Calculated properties

## Rb2Ti(BO3)2 (space group R-3m)
r2SCAN meta-GGA results
hole mass (in the ab plane): 1.1 m_e

## C13H14F2N6O2 (space group P-1)
r2SCAN+rVV10 shifted to the HSE06 gap results
onset of direct absorption at 1 per μm: 5.36 eV
theoretical onset above band gap: 0.02 eV
onset of direct absorption at 10 per μm: 5.42 eV
direct absorption at 589 nm: 0.00 per μm
efficiency of an ideal solar cell 0.5 μm thick by direct absorption: 0.0 %

## Ba2Ga2As2P (space group C2/m)
r2SCAN+rVV10 results
plasma frequency: 3.03 eV
rms Fermi velocity: 7.98 ×10⁵ m/s
resistivity times mean free path: 46.5 ×10⁻¹⁶ Ω m²
lowest plasma frequency: 0.80 eV
highest plasma frequency: 5.02 eV
resistivity times mean free path along best axis: 17.9 ×10⁻¹⁶ Ω m²

## Cr3Ni2Rh3 (space group Immm)
r2SCAN meta-GGA results
log moment slope with log volume: 1.25
hydrostatic bulk modulus: 196 GPa

## CuMnCr4S8 (space group F-43m)
r2SCAN meta-GGA results
elastic constant (C11): 134 GPa
elastic constant (C12): 72.1 GPa
elastic constant (C44): 37.2 GPa

## InBF4 (space group Pnma)
r2SCAN meta-GGA results
mean electron mass: 0.78 electron masses

## TiFe3Rh4 (space group P4/mmm)
r2SCAN meta-GGA results
unscreened plasma energy of free electrons: 3.66 eV
least unscreened plasma energy over polarisations: 3.14 eV
lowest plasmon: 9.34 eV
sunlight absorbed by an opaque piece: 41 %
daylight through a 10 nm film: 10 %
width of hyperbolic range: 0.00 eV

## Mn7F18 (space group P-1)
r2SCAN+U results
elastic constant (C45): 2.1 GPa
elastic constant (C46): -2.8 GPa
elastic constant (C56): 2.7 GPa